Calculated properties

Si3N4 on the polar faces of Al0.25Ga0.75N, N atom (bonded to 2 Si at 1.72 to 1.77 Å and 1 Ga at 1.91 Å; 2.9 Å from the defect's centre; 1.1 Å into the amorphous Si3N4 from the interface at the metal face (0001) of Al0.25Ga0.75N) at an N dangling bond (backed by two Si and one Al) with Se in place of the N (charge +1; spin moment 1 μB; 1.4 Å into the amorphous Si3N4 from the interface at the metal face (0001) of Al0.25Ga0.75N) in a stack
functional: HSE06
remark: one small model of the interface; its carriers may lie in a trap of the stack's own
intrinsic-atomic-orbital (IAO) charge of N (ground state): -0.86 e

SiO2/GaN(1-100), N atom (bonded to 4 Ga at 1.95 to 1.97 Å; 3.2 Å from the defect's centre; 3.4 Å into the GaN from the interface) at an N vacancy (charge +1; 4.4 Å into the GaN from the interface) in a stack
functional: HSE06
remark: one small model of the interface
intrinsic-atomic-orbital (IAO) charge of N (ground state): -0.84 e

Si3N4/GaN system (polar GaN orientations), N atom (bonded to 1 H at 1.01 Å and 3 Ga at 1.95 to 1.96 Å; bonded to the added H; 6.2 Å into the GaN from the interface at the N face (000-1) of GaN) at interstitial H (charge +1; 5.2 Å into the GaN from the interface at the N face (000-1) of GaN) in a stack
functional: HSE06
remark: one small model of the interface
intrinsic-atomic-orbital (IAO) charge of N (ground state): -0.79 e

pseudomorphic Al0.25Ga0.75N/GaN(0001), N atom (bonded to 4 Ga at 1.95 to 2.08 Å; 3.0 Å from the defect's centre; 6.2 Å into the GaN from the interface at the N face (000-1) of GaN) at an N vacancy (charge -1; 6.2 Å into the GaN from the interface at the N face (000-1) of GaN) in a stack
functional: HSE06
remark: one small model of the interface; the alloy is an ordered stand-in
intrinsic-atomic-orbital (IAO) charge of N (ground state): -0.83 e

Si(111) with an overlayer of Si3N4, N atom (bonded to 3 Si at 1.76 to 1.80 Å; 5.1 Å from the defect's centre; 2.9 Å into the amorphous Si3N4 from the other interface) at an N vacancy (charge 0; spin moment 1 μB; 4.2 Å into the amorphous Si3N4 from the interface) in a stack
functional: HSE06
remark: one small model of the interface; atoms move off their sites
intrinsic-atomic-orbital (IAO) charge of N (ground state): -1.07 e

Si(001) with an overlayer of Si4O5N2, N atom (bonded to 3 Si at 1.69 to 1.75 Å; 4.0 Å from the defect's centre; 0.4 Å into the amorphous Si4O5N2 from the interface) at a regular Si-Si bond with added 2 H (charge 0; 1.0 Å into the Si from the interface) in a stack
functional: HSE06
remark: one small model of the interface; a bond of the stack has broken
intrinsic-atomic-orbital (IAO) charge of N (ground state): -1.15 e

all-amorphous HfO2-on-In3GaZn2O8 stack, added N atom (bonded to 1 H at 1.01 Å, 1 Ga at 1.87 Å, 1 Zn at 1.91 Å and 1 Hf at 2.17 Å; 0.6 Å into the amorphous In3GaZn2O8 from the interface) at N on O's site with added H (charge 0; 0.9 Å into the amorphous In3GaZn2O8 from the interface) in a stack
functional: HSE06
remark: one small model of the interface
intrinsic-atomic-orbital (IAO) charge of N (ground state): -1.11 e

Al2SiO5/GaN(0001), N atom (bonded to 1 Si at 1.89 Å and 3 Ga at 1.97 to 1.98 Å; bonded to the added Si; 1.6 Å into the GaN from the interface at the Ga face (0001) of GaN) at a Ga dangling bond (backed by three N) with Si in place of the Ga (charge 0; 0.7 Å into the GaN from the interface at the Ga face (0001) of GaN) in a stack
functional: HSE06
remark: one small model of the interface
intrinsic-atomic-orbital (IAO) charge of N (ground state): -0.87 e